## Sn3BiTe4 (space group R-3m, #166), neutral O_{i}, 32-atom cell, from the pure elements
SevenNet-0 (machine-learned potential) results
formation energy: -0.97 eV

## BaAu2Ga2 (space group P4/nmm), neutral Ga vacancy (5-fold site), 40-atom cell, from the pure elements
HSE06 results
remark: doubtful: it includes the strain energy of another functional's geometry
formation energy: 0.77 eV